We ran hybrid DFT (HSE06) on Ba3SiO5 (space group P-43m) and found that its lattice parameter along the a axis is 5.481 Å, its density is 5.244 g cm⁻³ and its mean nearest-neighbour (NN) spacing is 2.120 Å.